crystal; symmetry; case; theory; remark; aluminum-27 A-tensor principal value closest to zero [MHz]; ²⁷Al principal hyperfine constant Aii (middle in magnitude) [MHz]; largest-magnitude principal value of the ²⁷Al hyperfine tensor [MHz]
AlN; -; S-S pair (S_{N}–S_{N}), charge -1, spin 1/2, about Cs symmetry, nucleus: Al with 4 N at 1.89 to 1.91 Å, 2.64 Å from the atom with the most spin, mean of 2 alike; HSE06 hybrid DFT; the isotropic part lacks core polarization; -3.33; -3.40; 24.0
α-Al2O3; R-3c; Ga-O pair (Ga_{Al}–O_{i}), charge +1, spin 1/2, about C1 symmetry, nucleus: Al with 6 O at 1.76 to 1.96 Å, 1.77 Å from the atom with the most spin; HSE06 hybrid DFT; the isotropic part lacks core polarization; -13.4; -18.5; -19.2
anatase TiO2; I41/amd; Al on Ti's site next to N on O's site, charge +1, spin 1/2, about Cs symmetry, nucleus: Al with 4 O at 1.77 to 1.89 Å and 1 N at 1.88 Å, part of the defect, 1.88 Å from the atom with the most spin; HSE06 hybrid DFT; the isotropic part lacks core polarization; -21.6; -23.5; -24.3
cubic O3Y2; Ia-3; Al-vacancy pair (Al_{Y}–V_{O}), charge +1, spin 1/2, on the Y site with 6 O at a mean 2.28 Å, about C1 symmetry, nucleus: Al with 4 O at 1.83 to 1.88 Å, part of the defect, 3.72 Å from the atom with the most spin; HSE06 hybrid DFT; the isotropic part lacks core polarization; -4.07; -6.50; -6.62
hexagonal La2O3; -; Al-Al pair (Al_{La}–Al_{La}), charge +1, spin 1/2, about C1 symmetry, nucleus: Al with 4 O at 1.77 to 1.85 Å and 1 Al at 2.65 Å, part of the defect, 3.35 Å from the atom with the most spin; HSE06 hybrid DFT; the isotropic part lacks core polarization; -0.78; -2.15; -2.37
baddeleyite (O2Zr); -; Al-N pair (Al_{Zr}–N_{O}), charge -1, spin 1/2, on the O site with 3 Zr at a mean 2.09 Å, about C1 symmetry, nucleus: Al with 5 O at 1.86 to 2.10 Å and 1 N at 2.00 Å, part of the defect, 2.0 Å from the atom with the most spin; HSE06 hybrid DFT; "this charge is never the stable one; the isotropic part lacks core polarization"; -31.9; -33.3; -34.3